Calculated properties

## Zr2Au4Cd3 (No. 12)
PBEsol results
remark: doubtful: it relaxed to a cell whose proportions differ from the given one's by over 8%
heat of formation: -0.39 eV per atom

## Sc2C (No. 164)
r2SCAN results
mean density of states in a window of roughly ±0.2 eV centred on EF: 0.776 states/eV per atom
average band velocity magnitude at EF: 2.203 10⁵ m/s